## La2Zn5Al3 (P-4m2)
HSE06 results
density of states within about 0.4 eV of the Fermi level: 0.363 states/eV per atom

## Sn$_5$Te$_6$ (C2/m, No. 12), (110) slab, 6.2 Å thin film
WC results
work function: 4.49 eV

## SnLa$_2$Ge$_2$ (P4/mbm, No. 127)
PBEsol results
density of states within about 0.4 eV of the Fermi level: 0.461 states/eV per atom

## TmFe2Si2 (I4/mmm)
HSE12 results
computed band gap: 0.00 eV

## In$_3$Rh$_2$La$_3$ (C2/m, No. 12)
r2SCAN results
energy of formation: -0.79 eV per atom

## Gd$_2$O$_3$, (11$\bar{2}$0) slab, roughly 7 angstroms thick
HSE06 results
largest spin moment on one atom: 6.848 μB

## Cu$_2$Si (P$\bar{6}$2m, No. 189)
LDA results
density of states within about 0.4 eV of the Fermi level: 0.265 states/eV per atom

## Cd4HgZn2S7 (Cm), Sb substituting for S (site 3 of 7), 1 in 21
r2SCAN+D3(BJ) results
net spin moment of the cell: 1 μB
largest spin moment on one atom: 0.265 μB

## Sc2Pt2Ga (Immm), (100) surface, 6.3 Å film
HSE06 results
density of states within about 0.2 eV of the Fermi level: 0.470 states/eV per atom

## LiKS (P6$_3$/mmc, No. 194), (11$\bar{2}$0) slab, 8.3 Å thin film
HSE06 results
ionization potential: 4.80 eV

## Ga$_2$MgTe$_4$ (R$\bar{3}$m, No. 166), Mg$_{Te}$[0] center (4-fold site), 28-atom cell, chemical potentials of the pure elements
rVV10 results
defect formation energy: 1.50 eV

## Re3MoO12 (Pmmm), V substituting for Re (site 1 of 2), 1 in 6
r2SCAN results
remark: doubtful
substitution energy: -2.29 eV

## NiMgO$_2$ (Pmmm, No. 47), N$_{O}$ center (next to 4 Mg and 2 Ni), site fraction 1/24
r2SCAN results
lattice constant a: 2.971 Å
lattice constant b: 2.955 Å
lattice constant c: 4.159 Å
mean distance from the doped site to its 6 nearest neighbours: 2.080 Å
change in volume per atom: 0.244 %

## Cs$_4$H$_3$Br (Pmmm, No. 47)
MS2 results
remark: doubtful
mean electron mass: 0.66 electron masses

## Ir$_2$ZrCa (P4/mmm, No. 123), (110) slab, 6.8 Å thin film
HSE03 results
density of states within about 0.2 eV of the Fermi level: 0.495 states/eV per atom

## Cd$_6$Te$_3$S$_2$Se (Cm, No. 8)
PET-OMat-S (machine-learned potential) results
bulk modulus: 41 GPa

## GaRh$_4$La$_2$As$_3$ (C222, No. 21)
r2SCAN results
lattice constant a: 6.016 Å
lattice constant b: 6.018 Å
lattice constant c: 10.21 Å

## GaAlAs2 (P3m1), neutral As vacancy (site 5 of 6), 48-atom cell, from the pure elements
HSE06 results
remark: doubtful: it includes the strain energy of another functional's geometry
defect formation energy: 4.35 eV

## RbKS (Pnma), Se substituting for S, 1 in 8
r2SCAN results
computed widest gap near the Fermi level: 2.812 eV
computed gap between filled and empty levels: 2.812 eV

## IrBa (R$\bar{3}$m, No. 166)
PBEsol results
mean Fermi velocity: 2.782 10⁵ m/s
spin polarisation near the Fermi level: 4.47 %
largest spin moment on one atom: 0.101 μB

## Al$_3$GaSb$_4$ (Cc, No. 9), Zn$_{Al}$ center (site 1 of 3), site fraction 1/12
r2SCAN results
substitution energy: 0.70 eV

## Fe2Ir3Zn (P4/mmm), (101) surface, 10.4 Å film
HSE06 results
density of states within about 0.2 eV of the Fermi level: 0.455 states/eV per atom
spin polarisation near the Fermi level: -14.34 %
largest spin moment on one atom: 3.478 μB

## TaHfN$_2$ (P$\bar{3}$m1, No. 164)
HSE12s results
density of states within about 0.4 eV of the Fermi level: 0.352 states/eV per atom

## MoTiSe$_4$ (C2/m, No. 12)
r2SCAN+D3(BJ) results
mean spacing of the layers: 6.383 Å

## LaCoSb2 (P4/nmm), (100) surface, 8.7 Å film
PBEsol+DMFT results
largest lasting moment of a d shell in the paramagnet: 0.579 μB
largest instantaneous moment of a d shell: 1.473 μB
mass enhancement of the quasiparticles: 1.730

## Al$_2$Cu$_2$AgPt$_3$ (Pmmm, No. 47), Al$_{Cu}$[0] center, supercell size: 32 atoms
HISS results
density of states within about 0.4 eV of the Fermi level: 0.189 states/eV per atom

## CuPd$_3$Se$_6$ (R3, No. 146), C$_{Se}$ center (site 1 of 2), site fraction 1/24
r2SCAN results
lattice constant a: 6.382 Å
lattice constant c: 16.63 Å
mean distance from the doped site to its 4 nearest neighbours: 2.048 Å
change in volume per atom: -2.044 %

## corundum-type V2O3 (R-3c)
PBEsol+DMFT results
largest lasting moment of a d shell in the paramagnet: 1.623 μB
largest instantaneous moment of a d shell: 2.060 μB

## PdVS$_2$ (P$\bar{6}$m2, No. 187), Vac$_{Pd}$[0] center, supercell size: 36 atoms
HISS results
density of states within about 0.4 eV of the Fermi level: 0.342 states/eV per atom

## Ti6MoCo5 (Cmmm)
PBEsol results
volume: 13.0 Å³ per atom

## Zn$_2$CdSe$_2$Te (P3m1, No. 156), (11$\bar{2}$0) slab, 6.3 Å thin film
r2SCAN+rVV10 results
ionization potential: 5.78 eV

## K3Ir2O6 (R-3), neutral Ir vacancy (site 1 of 3), 44-atom cell
r2SCAN results
net spin moment of the cell: 3 μB